{"compound": "B2Al3N3P2", "space_group": "R3m", "method": "DFT-r2SCAN", "formation energy [eV per atom]": -0.6}
{"compound": "Cu2Cr3NbS8", "space_group": "R-3m", "method": "DFT (LDA)", "remark": "doubtful: it includes the strain energy of another functional's geometry", "formation energy [eV per atom]": -0.7}
{"compound": "AsSeF", "space_group": "P63mc", "method": "PET-MAD-S 1.6 (machine-learned potential)", "formation energy [eV per atom]": -0.9}
{"compound": "Sc5As4Se", "space_group": "I4/m", "method": "SOGGA", "remark": "doubtful: it includes the strain energy of another functional's geometry", "formation energy [eV per atom]": -1.5}